Computed values

According to PBEsol+D3(BJ), LiLaPbP2 (lithium lanthanum lead phosphide) in Pmmm has an average DOS within approximately ±0.2 eV of the Fermi level of 0.299 states/eV per atom.